Simulation summary

RPBE//rev-vdW-DF2 run on reaction CH3* → CH2* + H* on Si-terminated TaSi2(10-12) precovered with 7.9 CH3 per nm², simulation cell of 1.53 nm² in the surface plane (remark: the surface itself rearranges; the layer rearranges into a higher form than its reference, and a lower one may exist; the layer has a lower arrangement that the search missed) finished: activation barrier from the adsorbed reactant = 0.63 eV